K6NbSbSe8 (space group R3) was studied in DFT (r2SCAN), where its density equals 3.445 g/cm³, its ⟨dNN⟩ equals 2.772 Å, its length of lattice vector a equals 11.68 Å, its cell parameter along the c axis equals 13.23 Å, its mean separation ⟨d⟩ between antimony and its 4 closest neighbors equals 2.504 Å and its mean separation ⟨d⟩ between niobium and its 4 closest neighbors equals 2.411 Å.

GaIn3As4 (space group Amm2) was studied in DFT (PBEsol), where its density equals 5.531 g/cm³, its ⟨dNN⟩ equals 2.547 Å, its length of lattice vector a equals 4.226 Å, its cell length b equals 8.467 Å, its cell parameter along the c axis equals 11.98 Å and its mean separation ⟨d⟩ between arsenic and its 4 closest neighbors equals 2.593 Å.

Within DFT (r2SCAN), Al2In4N4AsP (space group Cm) is found to have a density of 5.432 g/cm³, a ⟨dNN⟩ of 2.089 Å, a length of lattice vector a of 13.24 Å, a cell length b of 3.694 Å, a cell parameter along the c axis of 8.759 Å and a conventional unit cell angle β of 105.5 °.

Sn3GeO8 (space group I-42m) was studied in DFT (PBE), where its density equals 6.814 g/cm³, its ⟨dNN⟩ equals 1.952 Å, its length of lattice vector a equals 4.998 Å, its cell parameter along the c axis equals 10.86 Å and its mean separation ⟨d⟩ between tin and its 4 closest neighbors equals 2.082 Å.